{"compound": "Al5InP2As4", "space_group": "Cm", "method": "PBEsol+D3", "orientationally averaged effective hole mass (harmonic average) [m_0]": 0.250}
{"compound": "C14H8Te2", "space_group": "P2_1/c", "method": "rVV10", "remark": "doubtful: two programs disagree under rVV10", "orientationally averaged effective hole mass (harmonic average) [m_0]": 1.732}
{"compound": "SrO", "space_group": "Pm-3m", "method": "LDA", "remark": "doubtful", "orientationally averaged effective hole mass (harmonic average) [m_0]": 0.753}
{"compound": "GaAuSe2", "space_group": "Ibam", "method": "sX-LDA", "remark": "doubtful", "orientationally averaged effective hole mass (harmonic average) [m_0]": 0.289}
{"compound": "ordered Si0.75Ge0.25S2", "space_group": "I-42m", "method": "rev-vdW-DF2", "orientationally averaged effective hole mass (harmonic average) [m_0]": 0.950}
{"compound": "Zr2SOH2Br2", "space_group": "Pm", "method": "optB88-vdW", "orientationally averaged effective hole mass (harmonic average) [m_0]": 1.014}
{"compound": "Nb2Sn3S10", "space_group": "C2/m", "system": "+3% shear strain between [010] and [100]", "method": "rVV10", "orientationally averaged effective hole mass (harmonic average) [m_0]": 1.532, "energy relative to the unstrained structure [meV atom⁻¹]": -0.267, "shear stress [GPa]": 0.991}
{"compound": "Zn2MgCl6", "space_group": "C2/m", "system": "(001) in-plane biaxial strain of -1.5%", "method": "vdW-DF-cx", "remark": "doubtful", "orientationally averaged effective hole mass (harmonic average) [m_0]": 1.091}
{"compound": "ZnPb3S3Se", "space_group": "R3m", "method": "r2SCAN", "orientationally averaged effective hole mass (harmonic average) [m_0]": 0.204}
{"compound": "MoMgN2", "space_group": "P6_3mc", "method": "SCAN", "orientationally averaged effective hole mass (harmonic average) [m_0]": 0.705}
{"compound": "InGa2Se3", "space_group": "C2/m", "method": "rev-vdW-DF2", "orientationally averaged effective hole mass (harmonic average) [m_0]": 0.833}
{"compound": "GeSi5", "space_group": "P-3m1", "system": "+1% uniaxial deformation along [0001]", "method": "PBEsol", "remark": "doubtful: the gap is so narrow that the bands may be inverted", "orientationally averaged effective hole mass (harmonic average) [m_0]": 0.187}
{"compound": "KLuTe2", "space_group": "R-3m", "method": "r2SCAN", "orientationally averaged effective hole mass (harmonic average) [m_0]": 0.333, "Hill-averaged shear modulus GH [GPa]": 20.58, "polycrystalline Young's modulus (Hill) [GPa]": 50.73, "second-order elastic constant C11 [GPa]": 64.69, "second-order elastic constant C12 [GPa]": 16.54}
{"compound": "Hg2SiTe4", "space_group": "I-42m", "method": "vdW-DF2", "remark": "doubtful", "orientationally averaged effective hole mass (harmonic average) [m_0]": 0.399}
{"compound": "CsScZnF6", "space_group": "P312", "method": "r2SCAN", "remark": "doubtful", "orientationally averaged effective hole mass (harmonic average) [m_0]": 6.836}
{"compound": "SrLa2SnO6", "space_group": "R-3", "method": "LAK", "orientationally averaged effective hole mass (harmonic average) [m_0]": 1.268}
{"compound": "MnTiF6", "space_group": "P-1", "method": "r2SCAN", "remark": "doubtful", "orientationally averaged effective hole mass (harmonic average) [m_0]": 1.893}
{"compound": "Cs2PbF6", "space_group": "Fm-3m", "system": "on the lattice of Cs2SnF6", "method": "LDA", "remark": "doubtful", "orientationally averaged effective hole mass (harmonic average) [m_0]": 5.803}
{"compound": "cubic Ba2BiTaO6", "space_group": "Fm-3m", "system": "at 10 GPa", "method": "revTPSS", "orientationally averaged effective hole mass (harmonic average) [m_0]": 0.343}
{"compound": "C10H14MgN4O8", "space_group": "P-1", "system": "at a pressure of 1 GPa", "method": "r2SCAN+rVV10", "remark": "doubtful", "orientationally averaged effective hole mass (harmonic average) [m_0]": 9.171}
{"compound": "GaAuNa2F6", "space_group": "C2/m", "system": "(100) in-plane biaxial strain of +1%", "method": "PBEsol", "remark": "doubtful", "orientationally averaged effective hole mass (harmonic average) [m_0]": 4.973}
{"compound": "Al6Se5S", "space_group": "P3m1", "system": "at a pressure of 0.5 GPa", "method": "TASK", "orientationally averaged effective hole mass (harmonic average) [m_0]": 0.656}
{"compound": "VScB2O6", "space_group": "R-3", "method": "r2SCAN", "remark": "doubtful", "orientationally averaged effective hole mass (harmonic average) [m_0]": 4.362}
{"compound": "germanium tetrabromide", "space_group": "I-42m", "method": "r2SCAN+D3(BJ)-ATM", "orientationally averaged effective hole mass (harmonic average) [m_0]": 1.701}